cubic Ca4Po3Te [Pm-3m], +3.6% biaxial strain in the (001) plane | HSE06 | calculated minimum direct band gap 2.288 eV
BaSrZnAsSb [Pm] | r2SCAN | hole effective mass (harmonic mean over directions) 0.207 m_0 | maximum phonon frequency at Γ (simulation cell) 257.8 cm-1 | energy of mixing ΔE_mix (reference states: Ba2ZnAsSb and Sr2ZnAsSb, both in space group P21/m) 4.300 meV atom⁻¹
rhombohedral LiIrSe2 [R-3m] | r2SCAN (remark: without LO-TO splitting) | highest phonon wavenumber at q = 0 (without LO–TO splitting) 209 cm-1
monoclinic Au3AlGa2O6 [C2/m] | LDA | enthalpy of formation -1.73 eV/atom
IrRh3 [Pm-3m] | PBEsol | λ 0.394 | conduction-electron mean free path at 300 K 7.322 nm
YCu2Al3 [P6/mmm] | r2SCAN | enthalpy of formation -0.49 eV/atom
GeSiC2 [P-4m2], at 8 GPa | r2SCAN | calculated band gap 1.78 eV
rhombohedral ScAlO3 [R-3] | PET-OMat-S (machine-learned potential) | stiffness matrix element C44 110.3 GPa | VRH Poisson's ratio 0.278 | vL (polycrystal) 9.230 km/s | S-wave velocity of the polycrystalline material 5.119 km/s | Debye temperature from elastic wave velocities 780.2 K [measured: ScAlO3 (perovskite, Pnma): longitudinal speed of sound = 10.08 km/s (isotropic aggregate value), transverse speed of sound = 5.72 km/s (isotropic aggregate value)]
Mg2Zn3CdS2Se4 [P1], -3% biaxial strain in the (100) plane | DD-RSH-CAM | calculated band gap 3.48 eV
monoclinic MnIr3 [P2/m] | PBEsol | volume 13.5 Å³ per atom
trigonal YScAu2Ga2 [P-3m1], on the lattice of YScCu2Ga2 | HSE06 | calculated band gap 0.00 eV
A15 Ti3Ir, +3.6% biaxial strain in the (001) plane | HSE06 | density of states within about 0.2 eV of the Fermi energy 0.719 states/eV per atom | strain-induced change in total energy -1.825 meV atom⁻¹ | average in-plane stress (σxx + σyy)/2 (tensile > 0) 1.588 GPa
trigonal RaCaPd2O6 [P3m1] | PBEsol | lowest zone-center optical phonon frequency (negative if imaginary) -107.7 cm-1 | one-third of the trace of the high-frequency dielectric tensor 5.554 | mean long-wavelength refractive index 2.357
rhombohedral SnCl3 [R-3] | HSE06+D3 (remark: without LO-TO splitting) | highest phonon wavenumber at q = 0 (without LO–TO splitting) 380 cm-1
rhombohedral In4Ga3P2As5 [R3m] | PET-OMAD-S (machine-learned potential) | volume 25.1 Å³ per atom
cubic PbWO3 [Pm-3m] | HSE12 | bulk modulus B0 229 GPa